Simulation summary

1. amorphous phase of In-Ga-Zn-O with 1:2:1 cation stoichiometry, In atom (bonded to 5 O; 2.00 Å from the defect) at an O vacancy (charge +2; the missing O was bonded to 1 In and 3 Ga; nearest metals In at 2.0 Å, Ga at 2.3 Å, Ga at 2.3 Å, Ga at 2.6 Å and Ga at 3.4 Å): LAK on r²SCAN geometries (remark: such values missed their lab check, which had only other elements; a learned potential made the glass; includes a lasting rearrangement of the glass) ¹¹⁵In nuclear quadrupole coupling constant (C_Q) 184 MHz
2. amorphous In-Zn oxide (In:Zn = 1:3), O atom (bonded to 1 In and 3 Zn; 2.41 Å from the defect) at an O vacancy holding one H (charge -1; as H on metal; the missing O was bonded to 3 In and 1 Zn; nearest metals In at 1.6 Å, In at 2.0 Å, Zn at 2.3 Å, In at 2.7 Å and In at 3.6 Å): HSE06 on r²SCAN geometries (remark: such values missed their lab check; a learned potential made the glass; it may ionize in a larger cell; metals trap two of the electrons, and in HSE06 such forms are almost never as stable as charge +1) ¹⁷O NMR quadrupolar coupling parameter C_Q 3.44 MHz
3. low-density a-InGaZnO$_4$ model with ρ = 5.24 g·cm⁻³, O atom (bonded to 2 In, 1 Ga and 1 Zn; 3.46 Å from the defect) at an O vacancy holding one H (charge -1; as H on metal; the missing O was bonded to 1 In, 1 Ga and 1 Zn; nearest metals Ga at 1.5 Å, Zn at 1.7 Å, In at 2.3 Å, Zn at 3.0 Å and Zn at 3.3 Å): LAK on r²SCAN geometries (remark: such values missed their lab check; a learned potential made the glass; it may ionize in a larger cell; metals trap two of the electrons, and in HSE06 such forms are almost never as stable as charge +1; the sign means little, as η is near 1) ¹⁷O NMR quadrupolar coupling parameter C_Q -2.02 MHz
4. zinc-blende AlAs [F-43m], Re on Al's site: DFT-HSE06 (remark: spin-orbit coupling matters here, and is left out; less sure for a partly filled d or f shell) charge-state transition level (0/+) referenced to the VBM 0.74 eV, charge-state transition level (0/+) under the CBM 1.35 eV
5. bare, unpassivated (100) MgO, surface Mg atom (bonded to 5 O, and to O of the adsorbate; 0.1 Å above the adsorbate-free surface's top heavy atom) beside intact adsorbed AlMe2(OiPr), at a coverage of 0.71/nm²: r²SCAN on r²SCAN+rVV10 geometries ground-state q$_{Bader}$(Mg) 1.68 e, Bader charge of Mg with the core hole (hole charge included) 2.29 e
6. bare α-Al2O3(0001), Br atom (bonded to Ti, and to Al of the surface; Br-Ti 2.77 Å, Br-surface Al 2.39 Å; one of 2 alike) of intact adsorbed TiBr4, coverage 0.73 per nm²: r²SCAN ΔSCF on r²SCAN+rVV10 geometries (remark: its lab check passed, but had no case like this; partly dissociated, with a bond stretched by over 18%) Br 3d5/2 BE (vs. E$_{vac}$ of the adsorbate-free surface, one-point calibration to experiment) 74.35 eV
7. thermal ALD of rhodium on Rh(100) with RhCp(CO)2 as the precursor and H$_2$ as the co-reactant, doses: 10 Pa for 2 s then 100 Pa for 10 s, with 5 s purges: a mean-field microkinetic model on RPBE//rev-vdW-DF2 (worse than guessing on published processes) (remark: this model missed its lab check; the precursor already loosens a ligand as it lands; the model has no sink for the precursor's carbon, so any that stays limits growth) T$_{min}$ of the ALD window (scan range 50–400 °C) 50 °C
8. Mo(Au) Σ3 (112)/[1-10] symmetric tilt grain boundary, bcc Mo host with Au at the boundary, areal solute density 1/0.73 nm⁻²: DFT-PBEsol (remark: only its sign in r2SCAN was checked against measurements) change in ideal work of separation per segregant atom, Rice-Wang thermodynamic model, segregant remaining at its as-fractured site (negative if embrittling) -1.27 eV
9. short-circuited TiB$_2$(0001)/Pca2_1-ZrO$_2$(001)/TiB$_2$(0001) heterostructure with each electrode terminated by its B plane, 8 cation layers, mismatch taken up by straining the AlB$_2$-type TiB$_2$, abrupt interfaces, no domain walls, P = 0 taken at cubic fluorite: LDA on r²SCAN+rVV10 geometries (remark: not checked against measurements) out-of-plane electric field E$_z$ inside the film (negative if antiparallel to P) 3.5 MV/cm
10. gas-phase dissociative ionization e⁻ + TeH(NHtBu) → Te(NHtBu)⁺ + H + 2 e⁻: CCSD(T)//ωB97X-D3(BJ) (remark: not checked against measurements; a ground state's spin is unsure) thermodynamic threshold (T = 0 K) 9.97 eV
11. AlN, C dopant on a N site paired with a C dopant on a N site, net charge +1, electron spin 1/2, roughly Cs local symmetry: DFT-HSE06 (remark: this charge is never the stable one) total net spin on aluminum atoms 0.22 electrons, total net spin on carbon atoms 0.64 electrons, total net spin on nitrogen atoms 0.14 electrons
12. the reactant complex of the gas-phase protolysis BBr3 + H2O2 → BBr2OOH + HBr, singlet: ωB97X-D3(BJ) S − ΣS(free reactants) at 298 K, 1 bar -159.4 J/(mol K), total Hirshfeld charge of the reactant 1 fragment -0.28 e
13. Cr-substituted wurtzite GaN (4.17% cation-site substitution), zero external stress, random alloy modelled by one Ga$_{46}$Cr$_2$N$_{48}$ SQS: DFT-r2SCAN (remark: not checked against measurements; the gap is narrow, which makes responses unsure) static dielectric constant in the c-plane, strain-clamped 10.10, static relative permittivity ε$_r$ along c at constant strain 10.88
14. the third intermediate in the aqueous cleavage of the Si-N bond of Si(NH2)(OH)2-NHSiH3 (a cluster model of silicon nitride) by HF2⁻ with NH4⁺, 3 further explicit waters, etchant at 1 mol/L, its parts already together, associative path; at this point: adduct: B3LYP-D4/C-PCM Si(central)–N(leaving) bond length 2.032 Å, d(Si–F) of the new bond 1.654 Å, entering group–reaction centre–leaving group bond angle 86 deg
15. anatase TiO$_2$, Bi dopant on a Ti site, M$_{tot}$ = 0 μ_B at q = +1, M$_{tot}$ = 1 μ_B at q = 0: HSE06 + one-dimensional multiphonon theory (remark: one charge is never the lowest (negative U); other routes probably dominate; such values missed their lab check badly, and real capture can be far faster) electron trapping cross-section at 300 K, direct multiphonon mechanism, trap charge +1 before capture 9.8e-20 cm², electron trapping cross-section at 150 K, direct multiphonon mechanism, trap charge +1 before capture 1.9e-19 cm², electron trapping cross-section at 450 K, direct multiphonon mechanism, trap charge +1 before capture 6.5e-20 cm², direct multiphonon rate coefficient for electron capture at T = 300 K into the defect with initial charge q = +1 1.2e-12 cm³/s, activation energy of the electron capture cross-section near 300 K, charge state +1 -0.03 eV
16. monoclinic HfO$_2$, C dopant on an O site paired with a Ta dopant on a Hf site, -2 charge state, spin-1/2, at the O site with 4 Hf neighbors at an average distance of 2.20 Å, near-C1 symmetry: DFT-HSE06 total net spin on carbon atoms 0.01 electrons, total net spin on hafnium atoms 0.14 electrons, total net spin on oxygen atoms 0.23 electrons, total net spin on tantalum atoms 0.61 electrons
17. SiH$_2$Cl$_2$* dissociation into SiHCl$_2$* and H* on Si-terminated TaSi$_2$(10-12) with 9.2 preadsorbed Cl atoms per nm², 1.53 nm² surface supercell: rev-vdW-DF2 (remark: this method missed its lab check on clean surfaces' barriers; the layer has a lower arrangement that the search missed; the barrier may be too high, as the path starts above the reactants' lowest state; the surface itself rearranges; counts from the reactant's rearranged layer; the top may be too high, as its layer is in a higher form than the reactant's; may include a further rebuilding of the surface; the layer is metastable) TS energy vs. gas-phase reactant 2.12 eV
18. reaction AlH$_2$I* → AlH$_2$* + I* on Al-terminated D023-ZrAl$_3$(110): rev-vdW-DF2 length of the breaking Al-I bond in the transition state 3.11 Å, transition-state imaginary-mode wavenumber with immobile slab atoms, sign dropped 31 cm-1, net charge on the adsorbate at the saddle point (Bader partitioning) -1.14 e, ZPE correction to the forward barrier -0.03 eV
19. H-passivated 4H-SiC(000-1), one H per surface C, after H→Cl exchange of 9.2 atoms per nm², surface unit cell of 0.98 nm²: r²SCAN+rVV10 (remark: a rebuilt layer, which a real surface needn't reach; on the hexagonally stacked one of this polytype's two terraces; this method missed its lab check on level shifts) E$_{VBM}$ − E$_{vac}$ for the upper half of the slab -5.61 eV, conduction band minimum of the slab's upper half relative to vacuum -3.87 eV
20. formation of [Ge(C$_2$O$_4$)$_3$]²⁻ and 2 H$_2$O from [Ge(C$_2$O$_4$)$_2$(OH)$_2$]²⁻ and C$_2$H$_2$O$_4$ in aqueous solution, ligand, in any protonation state: oxalate: ωB97M-V/SMD//B3LYP-D4 with no outer waters (remark: not checked against measurements, and ωB97M-V/SMD's mean absolute error on binding constants is 9.3 log units) log10 equilibrium constant (25 °C) 8.6, standard molar Gibbs energy of reaction at 25 °C -49.2 kJ/mol
21. hexagonal Ru [P6$_3$/mmc], substitutional-interstitial W-O pair (W on the Ru site), 96-atom host supercell, defects separated by 1.90 Å, no host atom adjacent to both, 3 ruthenium atoms next to the oxygen: PBEsol on rescaled r²SCAN geometries (remark: not checked against measurements; the interaction reaches far, so further shells and periodic images may matter) E$_b$ (positive if bound) 0.179 eV
22. Re-doped β-Ga$_2$O$_3$ (C2/m, 8.33% of Ga sites substituted, 3.2×10²¹ cm⁻³), periodically repeated neutral dopants, site with 6 O neighbors, r2SCAN lattice constants of the pristine host, no SOC: LAK on r²SCAN geometries (remark: not checked against measurements; dopant states pin the Fermi level, so the carrier count is an estimate) calculated lowest majority-spin in-gap impurity band centre, E − E$_{VBM}$ 2.52 eV, calculated bottom of the lowest majority-spin impurity band in the gap, above the valence band edge 2.34 eV, calculated maximum energy of the lowest majority-spin defect band in the gap above the valence band edge 2.67 eV, occupied fraction of the lowest majority-spin defect band in the energy gap 100 %, share on Re of the lowest majority-spin impurity band in the gap 75 %, localisation on the atoms neighbouring Re of the lowest majority-spin in-gap impurity band 17 %
23. GaN, Li dopant on a Ga site paired with a P dopant on a N site, charge -2, atom: P with 3 Ga at 2.19 Å and 1 Li at 2.23 Å, part of the defect: r²SCAN ΔSCF (remark: such values missed their lab check, which had only other elements) P 2p BE shift referenced to the phosphorus-on-gallium defect with charge +2 -7.59 eV, P 2p BE shift due to initial-state effects, relative to the P-on-Ga defect at q = +2 -7.13 eV, final-state contribution to the P 2p core-level shift relative to P on the Ga site in charge state +2 -0.46 eV
24. subsurface interstitial O under the TiN(100) surface, the most weakly bound atom of an adsorbed layer of 5.6 O atoms/nm² (4 per cell), with the others left on the surface, most stable site up to 2.15 Å deep: BEEF-vdW on rescaled rev-vdW-DF2 geometries (remark: the same calculation in rev-vdW-DF2 missed its lab check on pure metals; a host atom moved far off its site; reference state: metastable, as a structure with a displaced host atom lies lower) relative energy (on-surface oxygen taken as zero) 2.51 eV